Relaxed structures from a DFT study of a free-standing (110) film of 8 cation layers cut from cubic (Fm-3m) ZrO2; bare

They can include metastable forms, forms that only their symmetry keeps from distorting, and reference structures, such as a clean host or a free molecule. Many lattices were held, and may come from another functional. Learned potentials proposed many of the starting structures, and made any amorphous part.

A film (32 O and 16 Zr atoms), relaxed in r2SCAN+rVV10:
48
Lattice="5.0797 0 0 0 7.1838 0 0 0 27" pbc="T T F"
O 3.293 1.798 7.005
O 3.293 5.39 7.005
O 0.639 1.8 7.061
O 0.639 5.392 7.061
Zr 4.427 0.003 7.344
Zr 4.427 3.595 7.344
Zr 1.937 1.799 8.613
Zr 1.937 5.391 8.613
O 0.59 0.004 8.926
O 3.092 0.002 8.865
O 0.59 3.596 8.926
O 3.092 3.594 8.865
O 1.359 1.799 10.705
O 1.359 5.391 10.705
O 3.924 1.799 10.837
O 3.924 5.39 10.837
Zr 4.931 0.002 10.939
Zr 4.931 3.594 10.939
Zr 2.465 1.799 12.45
Zr 2.465 5.391 12.45
O 0.994 0.004 12.606
O 3.509 0.003 12.597
O 0.994 3.595 12.606
O 3.509 3.595 12.597
O 1.539 1.799 14.394
O 4.104 1.799 14.402
O 1.539 5.391 14.393
O 4.104 5.391 14.402
Zr 0.069 0.003 14.55
Zr 0.069 3.595 14.55
Zr 2.683 1.799 16.061
Zr 2.682 5.391 16.061
O 3.689 0.003 16.162
O 3.689 3.595 16.162
O 1.175 0.003 16.295
O 1.175 3.595 16.295
O 1.946 1.799 18.074
O 4.524 1.799 18.135
O 1.946 5.39 18.074
O 4.524 5.391 18.135
Zr 0.599 0.003 18.387
Zr 0.599 3.595 18.387
Zr 3.189 1.8 19.656
Zr 3.189 5.391 19.656
O 1.897 0.002 19.938
O 1.897 3.594 19.938
O 4.323 0.004 19.995
O 4.323 3.596 19.995
